amorphous indium-zinc oxide (1:2 In:Zn), In atom (with a share of the trapped electrons; neighbours O at 2.18, 2.21, 2.22 and 2.35 Å; nearest metal Zn at 2.65 Å; 1.7 Å from the defect) at an O vacancy (charge 0; the missing O was bonded to 2 In and 2 Zn; nearest metals In at 1.7 Å, Zn at 2.1 Å, Zn at 2.4 Å, In at 2.6 Å and Zn at 3.2 Å) / r2SCAN ΔSCF (remark: not checked against measurements; a learned potential made the glass; it may ionize in a larger cell) / core-level In 3d binding-energy shift (relative to its element's mean in the defect-free film) -0.32 eV
reaction Co(iPr-dad)2* → Co(CH3CH(CH3)NCHCNCH(CH3)CH3)(iPr-dad)* + H* on Co/Si-terminated CoSi(100) precovered with 10.2 H per nm², 1.56 nm² cell, iPr-dad: 1,4-diisopropyl-1,4-diazabutadiene / optB88-vdW//rev-vdW-DF2 (remark: the same calculation in rev-vdW-DF2 missed its lab check on clean surfaces' barriers; any barrier to entering the layer is left out) / energy of the transition state relative to the gas-phase reactant 0.11 eV
single Pt adatom at a triangular-microfacet step edge (B step) on the (0001) face of Ti / transition-state theory on PBEsol (remark: the same calculation in r2SCAN+rVV10 missed its lab check on barriers) / rate per path of descending the step by a hop (25 °C) 7.6e-14 s⁻¹ / rate per path of descending the step by a hop (100 °C) 9.7e-09 s⁻¹ / rate per path of descending the step by a hop (250 °C) 0.0065 s⁻¹ / rate per path of descending the step by a hop (400 °C) 11 s⁻¹
step CHNH* → CH* + NH* on the θ phase of CuAl$_2$, (101) facet, Al/Cu-terminated / RPBE//rev-vdW-DF2 (remark: not checked against measurements) / reaction energy (each species adsorbed separately) -0.30 eV
ZnF2(110) with one added ZnF2 unit, ligand transfer F* + Al(CH3)3 → CH3* + AlF(CH3)2, which hands CH3 to the added Zn atom (originally bonded to 5 F), 1.65 nm² cell / RPBE//r2SCAN+rVV10 (remark: not checked against measurements) / adsorption energy before reaction (negative if bound) -1.23 eV
(Y, W) co-doped anatase TiO$_2$ (2 Y_Ti + 1 W_Ti in 16 f.u.), lowest in energy of the arrangements tried, cell shape and volume relaxed / HSE06 on r2SCAN+rVV10 geometries (remark: the same calculation in r2SCAN+rVV10 missed its lab check; the rutile cell can't hold a distortion that may lower it; these methods wrongly put other TiO2 phases below rutile) / energy relative to the rutile phase -86.8 meV per formula unit
In-for-Ti substitution in amorphous Ti$_{35}$Al$_{15}$N$_{50}$, mean across local environments, one per site / RPBE on r2SCAN geometries (remark: not checked against measurements; a learned potential made the glass) / substitution energy (against bulk In and bulk Ti) 3.59 eV
In-Ga-Zn oxide (amorphous, 4:1:1 metal atomic ratio), Zn atom (bonded to 5 O at 2.00 to 2.13 Å), quenched, defect-free, sample ID 7 / r2SCAN with semicore states (remark: such values missed their lab check; a learned potential made the glass) / quadrupole coupling C_Q of ⁶⁷Zn -11.8 MHz
ZrSiO4 in I41/amd, interstitial P, in the growth that favours it most, with chemical potentials relative to the elements of 0 eV for P / r2SCAN with HSE06 band edges (remark: a lower state may be missing; not checked against measurements) / formation energy with Fermi level at valence band top (charge +1) 3.41 eV / formation energy with Fermi level at valence band top (charge 0) 7.42 eV / formation energy with Fermi level at valence band top (charge -1) 11.22 eV / formation energy with Fermi level at valence band top (charge -2) 16.75 eV / formation energy with Fermi level at valence band top (charge -3) 21.38 eV / formation energy with Fermi level at valence band top (charge -4) 27.96 eV
reaction Ti(cyclo[CCHCHCHCH])(Cp)* → Ti(Cp)* + cyclo[CCHCHCHCH]* on N/Ti-terminated TiN(100) / rev-vdW-DF2 (remark: this method puts whole depositions too far uphill) / reaction energy (each species adsorbed separately) 1.68 eV
Re-for-Ta substitution in amorphous TaC, mean across local environments, one per site / PBEsol on r2SCAN geometries (remark: not checked against measurements; a learned potential made the glass) / substitution energy (against bulk Re and bulk Ta) 1.53 eV
single Fe impurity atom in fluorosilicate glass (FSG) (SiOF) with 7% F, charge: +1, configurational average over supercells / r2SCAN+rVV10 on r2SCAN geometries (remark: not checked against measurements; the glass is a bond-switching model) / barrier to migrate 10 Å from its lowest site 0.57 eV
diamond cubic Si, Zn$_{Si}$-Cr$_{i}$ pair, charge state 0, S = 2, approximately Cs symmetry / DD-PBE0 on HSE06 geometries / net spin on all the Cr atoms 3.40 electrons / net spin on all the Si atoms 0.61 electrons / net spin on all the Zn atoms -0.01 electrons
oxygen vacancy near the interface of silicon (001) with HfSiO$_4$, 4.0 Å into the amorphous HfSiO4 from interface 1, the upper (001) face of Si against HfSiO4, at a site bonded to 2 Hf + 1 Si, Fermi level at the VBM of Si, against O2 molecules / r²SCAN (remark: one site in one model; includes a wider rearrangement of the stack; a nearby site is lower; a lower state of another sort isn't counted; the defect moves or rebonds away from this site; not converged with the cell's size; a lower structure may be missing; not checked against measurements) / formation energy (charge +2) 5.11 eV
Cu in Fm-3m, ordered alloy with Ca on 1 of 16 Cu sites, neutral Cu15Ca cell of symmetry Im-3m / r²SCAN (remark: good to about 1 Å³) / volume change per Ca atom (from the pure host) 15.3 Å³
the aqueous cleavage of the Si-O bond of Si(CH2CH2CF3)(OH)2-OSiH3 (a cluster model of a low-k film or a silane's monolayer) by water (helped by H3PO4), 3 further explicit waters, etchant at 1 mol/L, associative path / r2SCAN-D4/SMD//B3LYP-D4 (remark: this method missed its lab check; in ωB97M-V/SMD it lies below a neighboring minimum, so is no barrier from that side) / Gibbs energy of the first transition state relative to the separated reactants (Si-O forms, 25 °C) 75.7 kJ/mol / Gibbs energy of the second transition state relative to the separated reactants (H transfer, 25 °C) 76.5 kJ/mol
amorphous Ta$_2$O$_5$ with a surface OH density of 4.7 nm⁻², Cl atom (no bond to the surface; accepting 3 H bonds from O) of reacted SiCl4 (split into Cl3Si (on O) and Cl (with no bond to the surface)), at a coverage of 0.79/nm² / PBEsol ΔSCF on r2SCAN+rVV10 geometries (remark: its lab check passed, but had no case like this; one small patch, and a learned potential made the glass; the surface is metastable, as it has a lower form; other products may be lower) / core-level Cl 2p3/2 binding energy (from the vacuum level of the adsorbate-free surface, calibrated to one measured line) 201.69 eV
aqueous cleavage of the Ti-N bond of Ti(OOH)(OH)2-NHTi(OH)3 (a cluster model of titanium nitride in peroxide) by H3PO4, 3 additional explicit H₂O, etchant at 1 mol L⁻¹, path starting with binding of the new group at the metal center / PBE0-D3(BJ)/SMD//B3LYP-D4 (remark: this method missed its lab check; the metal has fewer neighbors than in many solids, so may react far more easily than its film; the metal may hold too few waters; ωB97M-V's barriers on metals are below measured ones; forms with a further bridge, which can be much lower, were left out) / Gibbs energy barrier at 25 °C (largest rise from the reactants or any minimum reached first) 34.3 kJ/mol / log10 of the Eyring rate per bond in s⁻¹ (25 °C, 1 mol/L of etchant) 6.8
a-SiO_x with x = 1.75 (simulation cell: Si$_{40}$O$_{70}$), reaction Si-O + H2 → Si-H + H-O of one molecule with one Si-O bond, one typical bond, r = 1.62 Å, θ(Si–O–Si) = 125°, nearest neighbors of attacked Si: 4 O, of leaving O: 2 Si / r2SCAN on r2SCAN+rVV10 geometries (remark: the same calculation in r2SCAN+rVV10 missed its lab check on reaction energies; the glass is a bond-switching model) / reaction energy (from the free gas and the empty glass, negative if favourable) 1.70 eV
monoclinic HfO2 in P21/c, Y on Hf's site next to Zr on Hf's site, charge 0, spin 1/2, about C1 symmetry, nucleus: O with 3 Hf at 2.05 to 2.17 Å, 2.62 Å from the atom with the most spin / PBEsol on HSE06 geometries / isotropic ¹⁷O hyperfine coupling a -9.47 MHz / axial ¹⁷O hyperfine coupling b (A∥ = a + 2b) -16.9 MHz / quadrupole coupling eQVzz/h of ¹⁷O -1.50 MHz / net spin on the atom (in its Voronoi cell) 0.109 electrons
EtCp adsorbed on Si-terminated NiSi2(111) precovered with 15.6 Si per nm², 1.15 nm² cell / r2SCAN+rVV10//rev-vdW-DF2 (remark: the same calculation in rev-vdW-DF2 missed its lab check on clean surfaces) / formation energy (against CH4(g) and H2(g)) 6.64 eV
4H-SiC in P6$_3$mc, Mg$_{Si}$-F$_{i}$ pair, 4H polytype, charge 0, Cs symmetry, atom: the defect's F, with 1 C and 1 Mg as neighbours / r²SCAN / on-site force constant (stiffest axis, with all other atoms held) 41.1 eV/Å² / on-site force constant (middle axis, with all other atoms held) 5.26 eV/Å² / on-site force constant (softest axis, with all other atoms held) 1.52 eV/Å²
trisilylamine adsorbed on Ge(100)-(2×1), with one Cl on each dimer atom, molecular adsorption, coverage 0.78 nm⁻² / r2SCAN+rVV10 (remark: at best metastable, as a reacted form is lower in r2SCAN+rVV10) / deformation energy of the surface 0.07 eV / deformation energy of the adsorbate 0.03 eV / interaction energy of the deformed adsorbate and surface -0.45 eV / nonlocal dispersion term of the adsorption energy -0.31 eV
α-cristobalite SiO$_2$(101) surface with 4.9 single silanol groups per nm², band of the Si-O stretch of O bonded to Hf and Si (mixed with the Hf-O stretch of O bonded to Hf and Si; one mode per cell) at the reacting site after the step O-HfCl(OH)2* + H2O → O-Hf(OH)3* + HCl (earlier: HfCl4 binds at O-H and loses Cl as HCl, then H2O replaces the grafted group's Cl with OH, releasing HCl (twice)), cell area 1.6 nm² / rev-vdW-DF2 (remark: the product may have lower forms) / mean length of the stretching bonds 1.621 Å
β-Si$_3$N$_4$(0001) (NH$_2$: 6.0 nm⁻², NH: 6.0 nm⁻²), band of the Si-N stretch of NH2 bonded to Si (mixed with the motion of the slab's own bonds; 6 modes per cell) at the reacting site before the step N-MoF5* + N2H4 → N-MoF4(NHNH2)* + HF (earlier: MoF6 binds at N-H and loses F as HF; one surface proton had also moved), cell area 1.5 nm² / r2SCAN+rVV10 (remark: such values missed their lab check in r2SCAN+rVV10; less sure, as it couples to atoms that were held) / harmonic wavenumber of the band's lowest mode 858 cm-1 / harmonic wavenumber of the band's highest mode 895 cm-1 / harmonic wavenumber (as seen by a field normal to the surface) 879 cm-1 / harmonic wavenumber (as seen by a field parallel to the surface) 868 cm-1
Al(CH$_3$)$_3$(ads) → Al(CH$_3$)$_2$(ads) + CH$_3$(ads) on RhAl(110) (Al/Rh termination, Al precoverage 15.8 nm⁻²), surface cell area 1.01 nm² / harmonic transition-state theory on RPBE//rev-vdW-DF2 (remark: the surface itself rearranges) / log10 of the forward rate constant in s⁻¹ (200 °C) 12.6 / log10 of the forward rate constant in s⁻¹ (300 °C) 12.7 / log10 of the forward rate constant in s⁻¹ (400 °C) 12.7 / log10 of the backward rate constant in s⁻¹ (300 °C, per site at unit coverages) 9.1 / log10 of the reaction probability per collision from the gas (300 °C) -3.5
2H-WS$_2$ in P6$_3$/mmc, Mo$_{W}$-H$_{i}$ pair, 2H polytype, lattice fixed to experiment, defect charge -1, point group Cs / r²SCAN / bond length H-S (at the defect) 1.449 Å / net spin moment 0 μB
the gas-phase oxidative addition Mo(EtCp)2 + Si2H6 → Mo(EtCp)2(SiH3)2 / r2SCAN-D4//ωB97X-D3(BJ) (remark: the same calculation in ωB97M-V missed its lab check on activation energies) / activation enthalpy at 298 K (from separated reactants, triplet path) 31.8 kJ/mol
freestanding (0001)-oriented film of wurtzite ZnO (P63mc, 7 cation layers thick), 2×2 in-plane supercell, A = 36 Å², 2 OH⁻ added to the positive termination and an equal number of H⁺ to the negative one / r2SCAN+rVV10 (remark: not checked against measurements) / mean bond length in cation layer 7 (counted from the polarization's positive face) 1.956 Å
reaction H2* + O* → OH* + H* on Si-terminated Mo3Si(110) precovered with 14.8 Si per nm², surface cell area 1.35 nm² / RPBE//rev-vdW-DF2 (remark: the layer has a lower arrangement that the search missed; the barrier may be too high, as the path starts above the reactants' lowest state; the surface itself rearranges; a lower path, on which other bonds change too, may exist; it binds differently on the clean surface) / energy of the transition state less that on the clean surface, both relative to the gas 0.81 eV
MoO2(acac)2 adsorbed on Mo(110) precovered with 1.1 acac per nm², 1.75 nm² cell, acac: acetylacetonate / r2SCAN+rVV10//rev-vdW-DF2 (remark: the same calculation in rev-vdW-DF2 missed its lab check on clean surfaces; the program warned about an electronic state; the search may have missed a lower arrangement of the layer) / adsorption energy (negative if bound) -6.91 eV
cubic Y$_2$O$_3$ in Ia-3, N$_{O}$-Si$_{Y}$ pair, charge +1, C1 symmetry, local vibrational mode: the 5th highest of 5, mostly of atoms other than the defect's Si and N / r²SCAN (remark: may lie within the host's longitudinal optical band) / share of the mode's kinetic energy (on an O 3.05 Å from the defect's N) 0.58 / share of the mode's kinetic energy (on a nearby O) 0.07